DFT results

## trigonal WReS3Te (space group P3m1)
LDA results
D(E) averaged from about 0.2 eV below to about 0.2 eV above E_F: 0.488 states/eV per atom
maximum local spin moment: 0.001 μB

## orthorhombic Ti3Ni3Ga2B (space group Amm2), biaxial ε_∥ = +1%, (001) plane
PBEsol results
D(E) averaged from about 0.2 eV below to about 0.2 eV above E_F: 0.772 states/eV per atom
strain-induced change in total energy: 1.506 meV atom⁻¹
avg. in-plane stress (+ = tension): 1.931 GPa

## double perovskite La2CrFeO6 (space group R-3), -2% uniaxial strain along [0001]
revTPSS results
remark: not the ground state
D(E) averaged from about 0.2 eV below to about 0.2 eV above E_F: 0.414 states/eV per atom
spin polarization near the Fermi level: 11.16 %
maximum local spin moment: 3.925 μB

## PtNiGe (space group Amm2)
PBE results
D(E) averaged from about 0.2 eV below to about 0.2 eV above E_F: 0.283 states/eV per atom

## Co2PtNiSi4 (space group Pm)
PBEsol results
D(E) averaged from about 0.2 eV below to about 0.2 eV above E_F: 0.250 states/eV per atom

## hexagonal ReB2 (space group P63/mmc), -1% strain applied along the [1-100] axis
LDA results
D(E) averaged from about 0.2 eV below to about 0.2 eV above E_F: 0.215 states/eV per atom

## tetragonal Cu3Ni (space group I4/mmm), +1% strain applied along the [100] axis
PBEsol results
remark: doubtful: the average over energy may be far from the value at the Fermi level itself, and can even change the other way
D(E) averaged from about 0.2 eV below to about 0.2 eV above E_F: 0.453 states/eV per atom

## rhombohedral Hf5Al2C3 (space group R-3m), using the Ti5Al2C3 cell parameters
PBE results
D(E) averaged from about 0.2 eV below to about 0.2 eV above E_F: 0.275 states/eV per atom